DFT results

compound; symmetry; system; method; result
manganese iron cyclotetraphosphate (MnFeP₄O₁₂); C2/c; -; r2SCAN+U; "vibrational free energy (50 K) 96 meV/atom; vibrational free energy (100 K) 94 meV/atom; vibrational free energy (200 K) 86 meV/atom; vibrational free energy (298 K) 72 meV/atom; vibrational free energy (600 K) -1 meV/atom; vibrational free energy (1000 K) -149 meV/atom"
rhombohedral iron trifluoride; R3̄c; calculated at 600 K; r2SCAN+U; "frequency below which heat is carried (50%) 85 cm-1; frequency below which heat is carried (90%) 335 cm-1"